Calculated properties

With PBEsol, we obtain for SbAlPAs (Cm) a formation energy of -0.06 eV/atom.
Calculations on CaGe$_2$S$_3$ (I4/mmm, #139) with r2SCAN yield a formation energy of -0.89 eV/atom.
With SCAN+rVV10, we obtain for Bi$_2$CoHf$_4$Zr$_2$ (Amm2, #38) a formation energy of -0.42 eV/atom.
With HSE06, we obtain for Co3AgCu4 (Cm) (remark: doubtful: it includes the strain energy of another functional's geometry) a formation energy of 0.12 eV/atom.
Calculations on GeSbTa (P4/nmm, #129) with PET-OMat-S (machine-learned potential) yield a formation energy of -0.19 eV/atom.
Calculations on AlC$_2$LiNb$_4$ (P-6m2, #187) with BLYP (remark: doubtful: it includes the strain energy of another functional's geometry) yield a formation energy of -0.37 eV/atom.
With r2SCAN+rVV10, we obtain for HfMoO$_6$Sr$_2$ (Fm-3m, #225) (remark: doubtful: it includes the strain energy of another functional's geometry) a formation energy of -3.19 eV/atom.
Calculations on PdCu2F5 (C2/m) with SevenNet-l3i5 (machine-learned potential) yield a formation energy of -1.23 eV/atom.
Calculations on CaCoRhSiSn (Imm2, #44) with SevenNet-0 (machine-learned potential) yield a formation energy of -0.62 eV/atom.
Calculations on BaMnO$_4$Pb (I4mm, #107) with r2SCAN yield a formation energy of -2.11 eV/atom.
Calculations on Sn4Ge2S3Te3 (Pm) with PBEsol yield a formation energy of -0.28 eV/atom.
With r2SCAN+rVV10, we obtain for PS$_3$Sn (R-3, #148) a formation energy of -0.43 eV/atom.
Calculations on CHf$_4$N (Cmmm, #65) with HSE06 (remark: doubtful: it includes the strain energy of another functional's geometry) yield a formation energy of -1.05 eV/atom.
Calculations on Sb4Te3 (R-3m) with LDA yield a formation energy of -0.08 eV/atom.
With r2SCAN, we obtain for As$_4$CaSr (C2/m, #12) a formation energy of -0.73 eV/atom.
With MACE-MPA-0+D3(BJ) (machine-learned potential), we obtain for C$_{16}$H$_{12}$O$_2$S$_9$ (P-1, #2) a formation energy of -0.13 eV/atom.
With LDA, we obtain for Au$_4$Cu$_3$Zn (I4/mmm, #139) (remark: doubtful: it includes the strain energy of another functional's geometry) a formation energy of -0.10 eV/atom.
Calculations on CuInSbTe$_4$ (Imma, #74) with HSE06 yield a formation energy of -0.17 eV/atom.
With HSE06, we obtain for Cl$_5$RbZn$_2$ (C2, #5) a formation energy of -1.53 eV/atom.
With SevenNet-0 (machine-learned potential), we obtain for GeMg3O4 (R-3m) a formation energy of -2.17 eV/atom.
Calculations on BaNb$_4$O$_6$ (P4/mmm, #123) with PBEsol yield a formation energy of -2.58 eV/atom.
Calculations on PdRu$_3$Sc$_4$ (Cmmm, #65) with PBEsol yield a formation energy of -0.67 eV/atom.
Calculations on Al$_3$Co$_4$W (I4/mmm, #139) with r2SCAN+rVV10 yield a formation energy of -0.41 eV/atom.
Calculations on Cd4Zn4Se7Te (Pmm2) with PBEsol+D3 (remark: doubtful: it includes the strain energy of another functional's geometry) yield a formation energy of -0.47 eV/atom.